DFT results

Ca2Pt4InGa3 [P-4m2] | r²SCAN | quadrupole coupling size (In) 144 MHz | highest NQR line (In) 24.0 MHz
CrUS4 [P2/m] | r²SCAN+rVV10 | energy above hull 75 meV/atom | cohesive energy 4.96 eV/atom | density 5.15 g/cm³ | formation energy with spin-orbit coupling -1.304 eV/atom
Na4Zr3S8 [R-3m] | r²SCAN | formation energy -1.67 eV per atom
La2ZnSnO6 [R-3] | r²SCAN | gap slope with pressure 34.4 meV/GPa | calculated gap slope with log volume -5.33 eV | calculated least direct gap slope with log volume -5.30 eV | hydrostatic bulk modulus 155 GPa
LaCoRuGa2 [I-4m2] | r²SCAN | mean Bader basin volume (La) 21.4 Å³ | mean Bader basin volume (Co) 15.6 Å³ | mean Bader basin volume (Ru) 20.4 Å³ | mean Bader basin volume (Ga) 16.7 Å³
V4Ru5Ge [P4/mmm] | r²SCAN | shear modulus 95.7 GPa | Young's modulus 254 GPa | Poisson ratio 0.33 | density 9.65 g/cm³ | hydrostatic bulk modulus 246 GPa | universal anisotropy index 0.04
Ag2Au6Sn [C2/m] | r²SCAN | mean Bader basin volume (Ag) 15.8 Å³ | mean Bader basin volume (Au) 19.0 Å³ | mean Bader basin volume (Sn) 17.6 Å³
Ba4La4Cu4O9(BO3)3 [Pmm2] | r²SCAN+U | calculated band gap 0.00 eV